First-principles data

Within DFT (PBE), Pt5Ni3 in Cmm2 is found to have an a-axis lattice constant of 5.451 Å, a cell parameter along the b axis of 7.620 Å, a lattice parameter c of 5.426 Å, a mass density of 16.97 g/cc and an average nearest-neighbour interatomic distance of 2.627 Å.

Within DFT (PBEsol), Ti2MoNiSi4 in Pm, #6 ([010], [001] shear strain component = +4.5%) is found to have an average nearest-neighbour interatomic distance of 2.346 Å, a minimum first-shell distance around Ti of 2.452 Å and a longest center-to-vertex distance in the Ti coordination polyhedron of 2.794 Å.

Within DFT (PBEsol), Zr4CAs4 in I4/mmm, #139 (biaxially strained by +4.5% in the (001) plane) is found to have a strain energy per atom of 41.26 meV/atom and a ⟨σ_∥⟩ (tension positive) of 5.745 GPa.

yttrium orthoaluminate (YAlO3) in Imma, #74 was studied in SevenNet-0 (machine-learned potential), where its G_Hill equals 86.57 GPa, its modulus of elasticity (Hill average) equals 224.2 GPa, its polycrystalline Poisson's ratio ν (Hill average) equals 0.295, its longitudinal sound speed in the polycrystalline material equals 7.553 km s⁻¹, its polycrystalline transverse sound velocity equals 4.075 km s⁻¹ and its elastic Debye temperature θ_D equals 619.6 K. In experiments on YAlO3 (perovskite structure, Pnma), the longitudinal speed of sound is 8.12 km/s (polycrystal) and the transverse speed of sound is 4.57 km/s (polycrystal).